Simulation summary

## clean GaSb(110), neutral O atom on Sb's site, 1.58 nm² cell
r2SCAN+rVV10 results
remark: includes a rearrangement of the surface; the dopant has lost some of that site's bonds
mean length of the O atom's bonds to the host (in the second atomic layer): 1.96 Å
mean length of the O atom's bonds to the host (in the third atomic layer): 1.98 Å
mean length of the O atom's bonds to the host (in the fourth atomic layer): 1.99 Å
mean length of the O atom's bonds to the host (in the sixth atomic layer): 1.99 Å